Computed values

When neutral Cu(Al) (site 4 of 4) in CuAl₇ (P4/mmm, no. 123) (32-atom cell, Al-rich) is calculated with SG4 (remark: doubtful: it includes the strain energy of another functional's geometry), the E_form is -0.17 eV.
When RbSc₂F₇ (Cmmm, no. 65) is calculated with DFT (PBEsol), the direction-averaged optical dielectric constant is 2.488 and the static refractive index n(0) averaged over directions is 1.577.
When Si(Bi) in Mg₂BiPO₆ (Cmcm, no. 63) (1 in 4) is calculated with MS-PBEl, the computed widest gap in the density of states around EF is 2.115 eV and the computed energy gap between occupied and unoccupied states is 2.115 eV.
When LiCdInSe₃ (P1, no. 1) is calculated with MS-B86bl, the volume is 28.0 Å³/atom.
We ran MS2 on CaScCu2Ge2 (P-3m1) and found that its N(E) within ~0.4 eV of EF is 0.360 states/eV per atom.
We ran r²SCAN+SOC on neutral V(N) (next to 2 Al, 1 Ga and 3 Sc) in Sc₂GaAlN₄ (C2/m, no. 12) (32-atom cell, from the pure elements) and found that its E_form is 4.15 eV.
When a (001)-oriented Ti₂NbGe₆ surface (C222, no. 21) (13.5 Å film) is calculated with hybrid DFT (HSE06) (remark: doubtful: it includes the strain energy of another functional's geometry), the γ_surf is 1.83 J/m^2.
When Y(Sr) in SrMg₆Al₂ (P4/mmm, no. 123) (1 in 4) is calculated with MS0, the N(E) within ~0.4 eV of EF is 0.394 states/eV per atom.
We ran r²SCAN+SOC on neutral V(N) (site 3 of 6) in ZrTi₄NbN₆ (P3m1, no. 156) (48-atom cell) (remark: doubtful: the cells may differ in a second way, such as a distortion that only some of them made, so their differences needn't come from the stated change) and found that its N(E) within ~0.4 eV of EF is 0.398 states/eV per atom.
When a (112̄0)-oriented SrAgIn₂ surface (R3̄m, no. 166) (7.0 Å film) is calculated with hybrid DFT (HSE06), the computed energy band gap is 0.00 eV.
When the (101) surface of IrNiSn4 (P4/mmm) (10.9 Å film) is calculated with DFT (r2SCAN), the average nearest-neighbor distance ⟨dNN⟩ is 2.683 Å, the separation of the film's two opposite outermost atomic planes is 9.104 Å and the shortest interatomic contact is 2.641 Å.
When Sn(Ga) (next to 4 P) in In₅Ga₂P₅As₂ (Cm, no. 8) (1 in 6) is calculated with SCAN+rVV10, the computed energy gap between occupied and unoccupied states is 0.000 eV.